Computed values

Task: estimate the r2SCAN+rVV10 result for Li<sub>3</sub>Pd<sub>4</sub> (I4/mmm).
Answer: elastic shear modulus 39 GPa and Young's modulus E 104 GPa

Task: estimate the PBEsol result for Mg<sub>3</sub>NiO<sub>4</sub> (Pm-3m) (temperature: 300, grain: 20) (remark: without scattering by spins).
Answer: κ<sub>L</sub> in the highest-conductivity direction (BTE, PBEsol, 300 K) 33.75 W/m·K, average κ<sub>L</sub> at 300 K without isotope scattering (PBEsol, phonon BTE) 35.79 W/m·K, a-axis lattice thermal conductivity at 300 K (BTE, PBEsol) 33.75 W/m·K, PBEsol phonon thermal conductivity in the b direction at 300 K from Boltzmann transport theory 33.75 W/m·K and κ<sub>lat</sub>,c (300 K, BTE, PBEsol) 33.75 W/m·K

Task: estimate the PBEsol, harmonic result for Y<sub>2</sub>Ru<sub>3</sub>Ge<sub>5</sub> (Ibam) (element: Y).
Answer: Y RMS thermal displacement per Cartesian direction at 298 K from PBEsol 0.079 Å

Q: What does r2SCAN+rVV10 give for BiSbSeBr (R-3m)?
A: The E<sub>f</sub> is -0.46 eV/atom.

Task: estimate the r2SCAN+U result for CuMn<sub>2</sub>(PO<sub>4</sub>)<sub>2</sub> (P-1).
Answer: elastic shear modulus 35 GPa and Young's modulus E 94 GPa

Task: estimate the Boltzmann equation in r2SCAN result for behierite (tantalum borate).
Answer: relative coherence contribution to the lattice thermal conductivity at 300 K (BTE, r2SCAN) 1.00 %, highest-to-lowest directional ratio of lattice thermal conductivity κ<sub>l</sub> at 300 K obtained by solving the BTE with r2SCAN force constants 1.20, minimum over directions of the lattice thermal conductivity κ<sub>l</sub> at 300 K from r2SCAN Boltzmann transport 43.13 W/m·K, r2SCAN average phonon linewidth-to-frequency ratio at 300 K 0.6 % and Tr(κ<sub>L</sub>)/3 (r2SCAN, T = 300 K) 46.02 W/m·K

Q: What does Meep, on r2SCAN give for TaWMo (Fmm2)?
A: The dense L/S contrast of the mask is 90.2 % and the reticle-induced offset in best focus between two pitches is 10.6 nm.

Task: estimate the r2SCAN+rVV10, from the optical spectrum result for Tl3Sn2Bi4 (Cccm).
Answer: conduction-electron plasma energy 5.47 eV